First-principles data

## ScSi2 (Fm-3m, No. 225)
rSCAN results
remark: doubtful: it includes the strain energy of another functional's geometry
energy relative to the Cmcm phase: 616.7 meV/atom

## LiTaO3 (P4/mbm, No. 127)
AM05 results
energy relative to the Cmcm phase: -94.10 meV/atom

## IrSn (R-3m, No. 166)
HSEsol results
remark: doubtful: it includes the strain energy of another functional's geometry
energy relative to the Cmcm phase: 314.6 meV/atom